Calculations on Y2SiGeO7 in P43 with LAK (remark: doubtful: it includes the strain energy of another functional's geometry) yield an energy of mixing ΔE$_{mix}$ (reference states: Y$_2$Ge$_2$O$_7$ and Y$_2$Si$_2$O$_7$, both in space group P43212) of 1.508 meV atom⁻¹.